hexagonal BTO, uniaxially strained by +2% along [1-100] by HSE06+D3(BJ)-ATM => calculated energy band gap 3.21 eV [expt.: unstrained BaTiO3 (P4mm): band gap 3.4 eV]
infinite-layer CaCuO2, +2.4% isotropic strain within the (001) plane by LDA => calculated energy band gap 0.00 eV [expt.: unstrained CaCuO2 (P4/mmm): band gap 1.5 eV]